First-principles data

vdW-DF2 run on As2Se3 [C2/m], point defect Ru_As (6-fold site), 1 in 12 (remark: doubtful: it includes the strain energy of another functional's geometry) finished: substitution energy = -0.16 eV
r2SCAN meta-GGA run on Ti3TaAl4 [P4/mmm], Ga substituting for Al (next to 4 Al and 8 Ti), 1 in 16 finished: substitution energy = -0.15 eV
DFT (PBEsol) run on β-O2Se [Pmc21], point defect Ag_Se (site 2 of 2), 1 in 8 (remark: doubtful: it includes the strain energy of another functional's geometry) finished: substitution energy = 2.56 eV
rVV10 run on GeS [Amm2], Sb substituting for Ge (4-fold site), 1 in 12 finished: substitution energy = 0.54 eV
r2SCAN meta-GGA run on ikunolite (Bi4S3) [R-3m], point defect Se_S (6-fold site), 1 in 12 (remark: doubtful: it includes the strain energy of another functional's geometry) finished: substitution energy = 0.09 eV
HSE06 hybrid DFT run on alpha-MoNiO4, point defect Ta_Ni (site 1 of 2), 1 in 4 (remark: doubtful: it includes the strain energy of another functional's geometry) finished: substitution energy = -2.44 eV
BEEF-vdW run on NbSe2 [Cm], point defect Sb_Se (site 2 of 2), 1 in 24 (remark: doubtful: it includes the strain energy of another functional's geometry) finished: substitution energy = 1.63 eV
HSE06 hybrid DFT run on CSi4 [C2], point defect As_Si (site 4 of 5), 1 in 32 (remark: doubtful: it includes the strain energy of another functional's geometry) finished: substitution energy = 1.68 eV
DFT (PBEsol) run on Ca2In8Sn [Cmmm], point defect Sr_Ca, 1 in 6 finished: substitution energy = 0.13 eV
optB88-vdW run on SC16 GaAs [Pa-3], Pt substituting for Ga, 1 in 32 (remark: doubtful: it includes the strain energy of another functional's geometry) finished: substitution energy = 0.88 eV
MS0 run on Al3Nb2Pd [P63/mmc], point defect Hf_Nb, 1 in 12 (remark: doubtful: it includes the strain energy of another functional's geometry) finished: substitution energy = -0.08 eV
optB88-vdW run on Se2TaTe2W [P3m1], point defect As_Se (site 2 of 4), 1 in 12 (remark: doubtful: it includes the strain energy of another functional's geometry) finished: substitution energy = 1.59 eV
PET-OMAD-S (machine-learned potential) run on A15 BiNb3, point defect Ag_Bi, 1 in 8 finished: substitution energy = 0.91 eV
r²SCAN+rVV10 run on ZnAl2Te4 [P-42m], Ni substituting for Al, 1 in 8 (remark: doubtful: it includes the strain energy of another functional's geometry) finished: substitution energy = 2.16 eV
r2SCAN meta-GGA run on AuB2Zr2 [Cmmm], point defect Hf_Zr, 1 in 12 finished: substitution energy = 0.08 eV
r²SCAN+rVV10 run on wurtzite-derived N2SiZn, point defect Sb_Si, 1 in 8 finished: substitution energy = 6.56 eV
DFT (PBEsol) run on Co2Ge2Ni [P-6m2], point defect Au_Ni, 1 in 6 (remark: not the ground state) finished: substitution energy = 2.27 eV
DFT (PBEsol) run on NbS [P-3m1], C substituting for S, 1 in 18 finished: substitution energy = 1.82 eV
r2SCAN meta-GGA run on Cs2Li2Se4Zr [C222], point defect As_Se, 1 in 16 finished: substitution energy = 2.65 eV
DFT-LDA run on Ag2Mg3Rh [P4/mmm], point defect Au_Mg (13-fold site), 1 in 12 (remark: doubtful: it includes the strain energy of another functional's geometry) finished: substitution energy = 0.73 eV
r²SCAN+rVV10 run on Ba3Mn2O9W [P-3m1], point defect Pt_Mn, 1 in 4 finished: substitution energy = 4.62 eV
MACE-MPA-0 (machine-learned potential) run on L10 CoPt [P4/mmm], point defect Pb_Co, 1 in 16 finished: substitution energy = 1.37 eV
r²SCAN+D3(BJ) run on AlSb [F-43m], point defect W_Al, 1 in 27 (remark: doubtful: it includes the strain energy of another functional's geometry) finished: substitution energy = 4.36 eV
HSE06 hybrid DFT run on ordered Ge0.9Si0.1 [I-4], point defect Sn_Si, 1 in 4 finished: substitution energy = 0.26 eV
MACE-MPA-0 (machine-learned potential) run on Pd4Ag [C2/m], Cu substituting for Pd (next to 4 Ag and 8 Pd), 1 in 28 finished: substitution energy = -0.13 eV
DFT (PBEsol) run on Rh2O3(II)-type Al2O3, point defect P_Al, 1 in 16 finished: substitution energy = 5.88 eV
PET-OMat-S (machine-learned potential) run on HgZn2Se3 [Cc], Cd substituting for Hg, 1 in 6 finished: substitution energy = -0.88 eV
SevenNet-l3i5 (machine-learned potential) run on GaPt2Ti [Pmmn], point defect Zn_Ga, 1 in 8 finished: substitution energy = 0.12 eV
BEEF-vdW run on CHf2Sb [R-3m], point defect P_C, 1 in 7 (remark: doubtful: it includes the strain energy of another functional's geometry) finished: substitution energy = 0.12 eV
r²SCAN+D3(BJ) run on ordered In0.5Ga0.5Se0.875Te0.125 [P1], point defect Cd_In (site 1 of 4), 1 in 8 finished: substitution energy = 0.97 eV
r2SCAN meta-GGA run on ordered Cs1.5Li1.5As [R-3m], point defect Te_As, 1 in 8 (remark: doubtful: it includes the strain energy of another functional's geometry) finished: substitution energy = -0.33 eV
r2SCAN meta-GGA run on Hf5BN4 [I4/m], O substituting for N, 1 in 12 finished: substitution energy = -1.24 eV